Crystal	Case	Functional	Remark	Result
Se on Si's site near the interface of pseudomorphic Si0.75Ge0.25 on Si(001)	d = 2.0 Å into Si from interface 1, 4 bonded Si neighbours	TASK	one site in one model; the same calculation in HSE06 missed its lab check	effective correlation energy U (charge +1) 0.40 eV
amorphous indium gallium zinc oxide with an atomic ratio of In:Ga:Zn = 5:1:6	O atom (bonded to 3 In and 1 Zn; 3.87 Å from the defect) at interstitial H (charge +1; as a hydroxyl; nearest metals Zn at 2.4 Å, In at 2.5 Å, In at 2.6 Å, In at 2.7 Å and In at 3.0 Å)	LAK on r²SCAN geometries	such values missed their lab check; a learned potential made the glass; the structure isn't a minimum in HSE06	quadrupole coupling C_Q of ¹⁷O 2.91 MHz